Simulation summary

r2SCAN meta-GGA predicts that SrCaNBr (R3m) has a me* in the ab plane of 0.56 mₑ and an electron effective mass along c of 0.62 mₑ.